## CrB-type AlZr, temperature: 1200
PET-MAD, by classical dynamics at 300 K results
linear thermal expansion at 300 K in dynamics under a universal potential: 8.8 10⁻⁶/K

## Cs2Zn3S4 (space group Ibam), temperature: 1200
PET-MAD, by classical dynamics at 300 K results
linear thermal expansion at 300 K in dynamics under a universal potential: 21.2 10⁻⁶/K